r2SCAN meta-GGA gives the (210) surface of Sc3ZrRh4SbTe3 in P-43m (remark: may be polar) a surface energy σ of 1.4 J m⁻².
r2SCAN+rVV10 gives Zn2PtNi5 (110) in I4/mmm a surface energy σ of 2.4 J m⁻².
r2SCAN+rVV10 gives VHgO3 in P-1 a computed minimum direct band gap of 2.31 eV.
r2SCAN meta-GGA predicts that cubic MoBaO3 has a V/N of 13 Å³ per atom.
r2SCAN+rVV10 gives CsPS4 in C2221 a V/N of 29 Å³ per atom.
r2SCAN+rVV10 gives Bi4Ni4Y5CsTe2 in P-3m1 an average surface energy of the equilibrium crystal shape of 0.75 J m⁻², a largest {hkl} Wulff area fraction of 51 %, a flatness of the Wulff construction of 2.18, a crystal elongation from the Wulff construction of 1, a sphericity of the Wulff shape of 0.81 and a 5 nm particle formation energy of -0.782 eV per atom.
r2SCAN meta-GGA gives InScY2N4 in P2/c a formation energy from the elements of -1.5 eV per atom.
r2SCAN meta-GGA predicts that α-AlNaO2 has a ρ_calc of 3.62 g/cm3, an energy above the convex hull of competing phases of 29 meV per atom and an E_coh per atom of 5.37 eV per atom. Experimentally, it has a density of 3.61 g/cm³ (α-NaFeO2 type, high-pressure form, synthesised at 110 kbar and 900 C).